DFT results

B3LYP run on Bi2PbS4 (R-3m, No. 166) finished: computed band gap = 1.83 eV